Q: What does CAM-B3LYP give for CdBe4S2Se3 (Imm2) (+3% uniaxial strain along [010])?
A: The theoretical band-gap energy is 5.99 eV.

Q: What does mBEEF give for La7Al (Fm-3m, no. 225) (on the lattice of La7In)?
A: The theoretical band-gap energy is 0.00 eV.